Calculated properties

formula, case, theory, remark, ΔEB(Si 2p) relative to the same atom in the defect-free system [eV], Si 2p initial-state shift referenced to the same atom without the defect [eV], final-state component of the Si 2p CLS vs. the same atom in the defect-free cell [eV]
SiO₂ on (001) silicon (model 2), Si atom (bonded to 1 O at 1.69 Å and 3 Si at 2.36 to 2.42 Å; 2.8 Å from the defect's centre; 2.6 Å into the Si from the interface) at a regular Si-Si bond with added Cl (charge -1; 1.1 Å into the Si from the interface) in a stack, PBEsol ΔSCF on HSE06 geometries, atoms' shifts narrowly missed their lab check; one small model of the interface; the passivant doesn't stay bonded at the defect; the frozen core made Si's shifts 12% too large in test molecules, -0.33, -0.36, 0.03